Computed values

crystal; space group; theory; result
TiPd2In2; Pmmn; r2SCAN meta-GGA; "unscreened Drude plasma frequency ħω_p 3.59 eV; minimum unscreened ħω_p over polarizations 1.74 eV; lowest plasmon frequency 11.94 eV; localised surface plasmon Q factor (−ε1/ε2) for 633 nm light 0.03; solar absorptance of an opaque sample 42 %; visible light transmission (VLT) through a 10 nm film 22 %"
Fe2Pt9Zn; P4/mmm, #123; r2SCAN meta-GGA; enthalpy of formation -0.33 eV per atom
Ba6AsTe2I3; C2/m, #12; r2SCAN+rVV10; bulk resistivity times mean free path along the axis where the product is largest 40.6 ×10⁻¹⁶ Ω m²
anti-bixbyite Mg3N2; -; r2SCAN+SOC; "spin-splitting energy ΔE (VB) 0.00 meV; valence-band spin-splitting coefficient α 0.00 eV Å; conduction-band spin splitting 0.00 meV; spin-splitting strength α in the conduction band 0.00 eV Å"
RaAl2Sb2O7; R32, #155; r2SCAN+SOC; "spin-splitting energy ΔE (VB) 3 meV; valence-band spin-splitting coefficient α 0.06 eV Å; conduction-band spin splitting 8 meV"
TiWO4; P2/m, #10; r2SCAN+U; maximum local spin magnetic moment μ_spin within a sphere 0.86 μB
Fe5Ni7; C2/m; r2SCAN meta-GGA; "intraband plasma frequency 5.93 eV; √⟨v_F²⟩ 4.80 ×10⁵ m/s; ρλ 9.95 ×10⁻¹⁶ Ω m²; minimum plasma frequency 5.79 eV; largest principal value of ωp 6.07 eV; ρ × λ (best axis) 9.11 ×10⁻¹⁶ Ω m²"
BaAlUO5; C2/c; r2SCAN+U; "E_hull 50 meV atom⁻¹; density ρ 6.28 g/cm^3"
Ra2CaRuO6; Fm-3m; r2SCAN meta-GGA; volume 15.0 Å³ per atom
C7H8Br3N; P21/c, #14; r2SCAN+rVV10; calculated Eg 2.59 eV
SrBe2MnF8; C2/m, #12; r2SCAN+U; "electron DOS effective mass 0.38 m₀; electron effective density of states (Nc) at room temperature 5.9e+18 per cm³; E(next same-spin CB) − E(lowest CB) 2.13 eV; energy offset to the CBM of the other spin channel 0.23 eV; effective hole mass 37 m₀; m*_DOS,h 17 m₀"
K2LiAsS4; Fddd, #70; r2SCAN+rVV10; electron effective mass 1.70 m₀